Simulation summary

Task: estimate the GGA-PBEsol result for BeMg2Zn2Te5 (R3m, no. 160) (-2.4% uniaxial strain along [1-100]).
Answer: strain energy E_s 2.756 meV per atom and stress along the uniaxial loading direction (positive for tension) -1.274 GPa